Simulation summary

Calculations on Ba2Y2O5 [Pbam] with DD-RSH-CAM with spin-orbit coupling yield an offset of the lowest direct gap above the band gap calculated with DD-RSH-CAM of 0.12 eV.